Crystal & Method & Remark & Result & expt. \\
\hline
TiSi₂(021) [Cmcm]/MgO(100) & r²SCAN+rVV10 with HSE06 band edges & this method failed a lab check: a barrier's change between two metals on one substrate & barrier height Φ_Bn 3.15 eV; barrier height Φ_Bp 3.54 eV & - \\
Tm(101̄1)/Sr₂Sn(001) & r²SCAN+rVV10 with HSE06 band edges & this method failed a lab check: a barrier's change between two metals on one substrate; 4f levels left out & barrier height Φ_Bn 0.191 eV; barrier height Φ_Bp 0.337 eV & - \\
Ru(101̄0)/SrBi₂Ta₂O₉(110) & r²SCAN+rVV10 with HSE06 band edges & this method failed a lab check: a barrier's change between two metals on one substrate & barrier height Φ_Bn 0.598 eV; barrier height Φ_Bp 3.14 eV & - \\
Sb(0001)/tetragonal ZrO₂(101) & r²SCAN+rVV10 with HSE06 band edges & this method failed a lab check: a barrier's change between two metals on one substrate & barrier height Φ_Bn 1.57 eV; barrier height Φ_Bp 4.12 eV & - \\
SrRuO₃(100)/GdScO₃(100) & r²SCAN+rVV10 with HSE06 band edges & this method failed a lab check: a barrier's change between two metals on one substrate; 4f levels left out & barrier height Φ_Bn 3.62 eV; barrier height Φ_Bp 2.66 eV & - \\
amorphous LaTaO4 on GaN & r²SCAN with hybrid band edges & a learned potential made the glass; this method failed a lab check: barrier for electrons & conduction band offset E_c(LaTaO₄) − E_c(GaN) 1.68 eV & - \\
CoSi₂(110)/SrO(100) & r²SCAN+rVV10 with HSE06 band edges & this method failed a lab check: a barrier's change between two metals on one substrate & barrier height Φ_Bn 2.37 eV; barrier height Φ_Bp 2.41 eV & - \\
Ta(110)/InAs(110) & r²SCAN+rVV10 with HSE06 band edges & this method failed a lab check: a barrier's change between two metals on one substrate & barrier height Φ_Bn -0.314 eV; barrier height Φ_Bp 0.605 eV & - \\
HfMo₂(110)/rhombohedral LaAlO₃(112̄0) & r²SCAN+rVV10 with HSE06 band edges & this method failed a lab check: a barrier's change between two metals on one substrate & barrier height Φ_Bn 1.31 eV; barrier height Φ_Bp 3.93 eV & - \\
single-layer PdSe₂/VS₂ & r²SCAN+rVV10 with HSE06 band edges & this method failed a lab check: a barrier's change between two contacts, against spectra & barrier height Φ_Bn 1.62 eV; barrier height Φ_Bp 0.625 eV & - \\
Co₂AlSi₂(0001)/CaO(100), coincidence cell 2 & r²SCAN+rVV10 with HSE06 band edges & this method failed a lab check: a barrier's change between two metals on one substrate & barrier height Φ_Bn 1.59 eV; barrier height Φ_Bp 3.72 eV & - \\
hexagonal La(0001)/CaWO₄(112) & r²SCAN+rVV10 with HSE06 band edges & this method failed a lab check: a barrier's change between two metals on one substrate & barrier height Φ_Bn 0.676 eV; barrier height Φ_Bp 4.90 eV & - \\
P4/mbm Mo3B2(100) on Imma MgB7(010) & r²SCAN+rVV10 with HSE06 band edges & this method failed a lab check: a barrier's change between two metals on one substrate & barrier height Φ_Bn 0.758 eV; barrier height Φ_Bp 1.40 eV & - \\
Ag(100)/BaSnO₃(100) & r²SCAN+rVV10 with HSE06 band edges & this method failed a lab check: a barrier's change between two metals on one substrate & barrier height Φ_Bn 0.0543 eV; barrier height Φ_Bp 2.53 eV & - \\
YAs on BeTe(001) & r²SCAN with HSE06 band edges & this method failed a lab check: a barrier's change between two contacts on one III–V crystal; this method failed a lab check: a barrier's change between two nitrides or other such compounds on Si or Ge & barrier height Φ_Bn 1.53 eV; barrier height Φ_Bp 0.877 eV & - \\
P63/mmc V2AlC(0001) on P21 HfZrO4(102) [ferroelectric hafnia (210)] & r²SCAN+rVV10 with HSE06 band edges & this method failed a lab check: a barrier's change between two metals on one substrate & barrier height Φ_Bn 1.24 eV; barrier height Φ_Bp 4.48 eV & - \\
Pm-3m RuAl(110) on Pnma GeSe(100) & r²SCAN+rVV10 with HSE06 band edges & this method failed a lab check: a barrier's change between two metals on one substrate & barrier height Φ_Bn 0.435 eV; barrier height Φ_Bp 0.897 eV & - \\
MgO(110) (rock salt structure)/Be(0001) interface & r²SCAN+rVV10 with HSE06 band edges & - & barrier height Φ_Bn 2.76 eV & - \\
single-layer Sb₂Te₃/Bi(0001) & r²SCAN+rVV10 with HSE06 band edges & this method failed a lab check: a barrier's change between two contacts, against spectra & barrier height Φ_Bn -0.237 eV; barrier height Φ_Bp 0.971 eV & - \\
P6/mmm LaZn5(10-10) on Fm-3m CdF2(111) & r²SCAN+rVV10 with HSE06 band edges & this method failed a lab check: a barrier's change between two metals on one substrate & barrier height Φ_Bn 0.376 eV; barrier height Φ_Bp 4.85 eV & - \\
β-W(111)/Ge(111) & r²SCAN+rVV10 with HSE06 band edges & this method failed a lab check: a barrier's change between two metals on one substrate & barrier height Φ_Bn 0.633 eV; barrier height Φ_Bp 0.0377 eV & W on Ge: Schottky barrier for electrons = 0.48 eV (300 K) \\
Co₂MnGe(110)/Bi₂S₃(100) & r²SCAN+rVV10 with HSE06 band edges & this method failed a lab check: a barrier's change between two metals on one substrate & barrier height Φ_Bn 0.0144 eV; barrier height Φ_Bp 1.61 eV & - \\
Mo₂N(001)/MgO(100) & r²SCAN+rVV10 with HSE06 band edges & this method failed a lab check: a barrier's change between two metals on one substrate & barrier height Φ_Bn 1.81 eV; barrier height Φ_Bp 4.88 eV & - \\
P42/mnm TaO2(100) on Pnma LaRhO3(110) & r²SCAN+rVV10 with HSE06 band edges & this method failed a lab check: a barrier's change between two metals on one substrate & barrier height Φ_Bn 1.06 eV; barrier height Φ_Bp 1.08 eV & - \\
NiAs/InGaAs₂(110) contact & r²SCAN with HSE06 band edges & this method failed a lab check: a barrier's change between two contacts on one III–V crystal; this method failed a lab check: a barrier's change between two nitrides or other such compounds on Si or Ge & barrier height Φ_Bn -0.0617 eV; barrier height Φ_Bp 0.581 eV & - \\
AcH₂(110)/ZnCl₂(010) & r²SCAN+rVV10 with HSE06 band edges & this method failed a lab check: a barrier's change between two metals on one substrate & barrier height Φ_Bn 0.324 eV; barrier height Φ_Bp 5.24 eV & - \\
Li(110) on CaF2(110) (fluorite structure) & r²SCAN+rVV10 with HSE06 band edges & - & barrier height Φ_Bn 2.01 eV & - \\
CaF₂(111) (fluorite structure)/Y(0001) interface & r²SCAN+rVV10 with HSE06 band edges & - & barrier height Φ_Bn 1.83 eV & - \\
P6/mmm YCu5(10-10) on Pmc21 AlGaN2(100) [wurtzite (11-20)], fit 4 & r²SCAN+rVV10 with HSE06 band edges & this method failed a lab check: a barrier's change between two metals on one substrate & barrier height Φ_Bn 2.02 eV; barrier height Φ_Bp 2.37 eV & - \\
WSi₂(101)/Zn₂SnO₄(100) [spinel (110)] & r²SCAN+rVV10 with HSE06 band edges & this method failed a lab check: a barrier's change between two metals on one substrate & barrier height Φ_Bn 1.46 eV; barrier height Φ_Bp 1.36 eV & - \\
NiAl/InAs(110) contact & r²SCAN with HSE06 band edges & this method failed a lab check: a barrier's change between two contacts on one III–V crystal; this method failed a lab check: a barrier's change between two nitrides or other such compounds on Si or Ge & barrier height Φ_Bn -0.495 eV; barrier height Φ_Bp 0.744 eV & - \\
TiN(100)/4H SiC(101̄0) & r²SCAN+rVV10 with HSE06 band edges & this method failed a lab check: a barrier's change between two metals on one substrate & barrier height Φ_Bn 1.69 eV; barrier height Φ_Bp 1.45 eV & - \\